Simulation summary

| formula | space group | system | method | result |
|---|---|---|---|---|
| TiPt2Al | P4/mmm | -2% biaxial strain in the (001) plane | DFT-HSE06 | density of states within about 0.2 eV of the Fermi energy 0.310 states/eV per atom; mean Fermi velocity ⟨vF⟩ 6.465 10⁵ m/s; average in-plane stress (σxx + σyy)/2 (tensile > 0) -7.862 GPa |
| Mg2Cd2S3Se | P4/mmm | - | DFT-PBEsol | density of states within about 0.2 eV of the Fermi energy 0.033 states/eV per atom |